Computed values

At the r²SCAN level, MgCdO2 [Pmmn] shows an electron effective mass of 0.25 m0.
According to r²SCAN, AgInC4N4 [P-43m] has an electron effective mass of 2.58 m0.
At the HSE06 level, Lu4Se5S [P-1] shows an electron effective mass of 0.36 m0.
According to LDA, Ba6Te2S3Se [C2] (remark: doubtful) has an electron effective mass of 0.40 m0.
According to TASK, Rb2Li2ZrTe4 [C222] (remark: doubtful) has an electron effective mass of 1.55 m0.
According to LDA, Zr2Pt2GeSn [R3m] has an electron effective mass of 0.98 m0.
According to r²SCAN, Cs2AgBr [P4/mmm] has an electron effective mass of 0.36 m0.
At the SCAN+rVV10 level, PbMg5Se6 [C2/m] shows an electron effective mass of 0.41 m0.
According to r²SCAN, Rb2H4SeSI2 [Pmm2] has an electron effective mass of 0.41 m0.
At the LDA level, Ca4Po3Te [Pm-3m] shows an electron effective mass of 0.29 m0.
According to PBEsol, CsNa2BiF6 [R3] has an electron effective mass of 0.90 m0.
At the PBEsol level, Rb2Be2Br5Cl [Cm] shows an electron effective mass of 0.37 m0.